DFT results

r2SCAN predicts that a Zn atom (neighbours O at 1.95, 2.00, 2.11, 2.16 and 2.17 Å; nearest metal In at 3.16 Å; 4.5 Å from the defect) at interstitial H (charge 0; as H on metal; nearest metals Zn at 1.8 Å, Zn at 2.4 Å, Ga at 2.4 Å, In at 2.5 Å and In at 2.9 Å) in InGaZnO4 with an amorphous structure (remark: a learned potential made the glass; this form is never the stable one in HSE06) has a site-projected s spin magnetisation (PAW sphere) of -0.001 electrons, an on-site p spin magnetisation within the PAW radius of 0.001 electrons and a spin-up minus spin-down d occupation in the atom's PAW sphere of 0.008 electrons.